Computed values

ScCrRh₆C in F4̄3m | DFT (PBE) | maximum on-site magnetic moment 2.69 μB | μ0M 0.19 T | absolute spin polarisation at the Fermi level 20 % | FM stabilisation energy against the most favourable competing order 167 meV per magnetic atom
rutile CoF₂, double counting: following, kelvin: 1200 | PBEsol+DMFT at 1200 K | minimum of the magnetic-ion character at the VBM and at the CBM (DMFT, 0 if gapless or if the gap is set by a wide band) 95 %
NbSeBr3 in C2/c | r2SCAN+rVV10 | net magnetic moment μ 0.00 μ_B/atom
Na₄Tl₃FeO₈ in C2/m | r2SCAN+U | volume per atom 12.8 Å³/atom